Within r2SCAN+U, Nb2CrSr3O9 (P-3m1) (remark: has imaginary modes) is found to have a most imaginary phonon frequency of -91 cm-1.
thortveitite-type Mg2P2O7 was studied in DFT-r2SCAN (remark: has imaginary modes), where its most imaginary phonon frequency equals -28 cm-1, its highest phonon frequency equals 1244 cm-1 and its highest longitudinal phonon frequency at gamma equals 1244 cm-1.
Within DFT-r2SCAN, Sr2MnMoN4 (Pmmn) (remark: has imaginary modes) is found to have a most imaginary phonon frequency of -32 cm-1, a highest phonon frequency of 894 cm-1 and a highest longitudinal phonon frequency at gamma of 894 cm-1.
ZrAl2Er2Ba5O13 (P63/mmc) was studied in DFT-r2SCAN (remark: has imaginary modes), where its most imaginary phonon frequency equals -111 cm-1 and its highest phonon frequency equals 1017 cm-1.
CaHfP2O8 (C2/m) was studied in DFT-r2SCAN (remark: has imaginary modes), where its most imaginary phonon frequency equals -33 cm-1, its highest phonon frequency equals 1232 cm-1 and its highest longitudinal phonon frequency at gamma equals 1232 cm-1.
Within DFT-r2SCAN, Cr2La3N6 (I4/mmm) (remark: has imaginary modes) is found to have a most imaginary phonon frequency of -370 cm-1 and a highest phonon frequency of 639 cm-1.
Within r2SCAN+U, WTiFeO6 (P42nm) (remark: has imaginary modes) is found to have a most imaginary phonon frequency of -65 cm-1 and a highest phonon frequency of 879 cm-1.
BePbF4 (Pnma) was studied in r2SCAN+rVV10 (remark: has imaginary modes), where its most imaginary phonon frequency equals -51 cm-1, its highest phonon frequency equals 965 cm-1 and its highest longitudinal phonon frequency at gamma equals 965 cm-1.
BaGe2S5 (Fd-3m) was studied in r2SCAN+rVV10 (remark: has imaginary modes), where its most imaginary phonon frequency equals -27 cm-1 and its highest phonon frequency equals 467 cm-1.
AgWO4 (P2/c) was studied in DFT-r2SCAN (remark: has imaginary modes), where its most imaginary phonon frequency equals -77 cm-1.
WCr2BiO8 (Cmmm) was studied in r2SCAN+U (remark: has imaginary modes), where its most imaginary phonon frequency equals -296 cm-1.
SnRaK2Te4 (I-42m) was studied in r2SCAN+rVV10 (remark: has imaginary modes), where its most imaginary phonon frequency equals -25 cm-1, its highest phonon frequency equals 183 cm-1 and its highest longitudinal phonon frequency at gamma equals 182 cm-1.
Within DFT-r2SCAN, InGaF4 (C2/c) (remark: has imaginary modes) is found to have a most imaginary phonon frequency of -22 cm-1, a highest phonon frequency of 562 cm-1 and a highest longitudinal phonon frequency at gamma of 555 cm-1.
Within r2SCAN+U, ReFeSr2O6 (C2/m) (remark: has imaginary modes) is found to have a most imaginary phonon frequency of -231 cm-1.
NiCu2O4 (I41/a) was studied in r2SCAN+U (remark: has imaginary modes), where its most imaginary phonon frequency equals -68 cm-1, its highest phonon frequency equals 689 cm-1 and its highest longitudinal phonon frequency at gamma equals 688 cm-1.
TlCoCl3 (P63/mmc) was studied in r2SCAN+U (remark: has imaginary modes), where its most imaginary phonon frequency equals -16 cm-1.
Within r2SCAN+U, CrSrF6 (C2/m) (remark: has imaginary modes) is found to have a most imaginary phonon frequency of -39 cm-1, a highest phonon frequency of 720 cm-1 and a highest longitudinal phonon frequency at gamma of 706 cm-1.
VNiO4 (Cm) was studied in r2SCAN+U (remark: has imaginary modes), where its most imaginary phonon frequency equals -37 cm-1, its highest phonon frequency equals 842 cm-1 and its highest longitudinal phonon frequency at gamma equals 841 cm-1.
Zn2VO4 (P4122) was studied in r2SCAN+U (remark: has imaginary modes), where its most imaginary phonon frequency equals -246 cm-1 and its highest phonon frequency equals 708 cm-1.
Within DFT-r2SCAN, Bi2CaF11 (Ibam) (remark: has imaginary modes) is found to have a most imaginary phonon frequency of -175 cm-1.
Within DFT-r2SCAN, Nb5O12F (Pmma) (remark: has imaginary modes) is found to have a most imaginary phonon frequency of -166 cm-1, a highest phonon frequency of 973 cm-1 and a highest longitudinal phonon frequency at gamma of 955 cm-1.
Within r2SCAN+rVV10, KHC4O4F2 (Pbcm) (remark: has imaginary modes) is found to have a most imaginary phonon frequency of -200 cm-1 and a highest phonon frequency of 1758 cm-1.
Within r2SCAN+rVV10, Ag2HgGeSe2S2 (C2) (remark: has imaginary modes) is found to have a most imaginary phonon frequency of -8 cm-1, a highest phonon frequency of 394 cm-1 and a highest longitudinal phonon frequency at gamma of 394 cm-1.
FeMg14CuO16 (Pmmm) was studied in r2SCAN+U (remark: has imaginary modes), where its most imaginary phonon frequency equals -462 cm-1.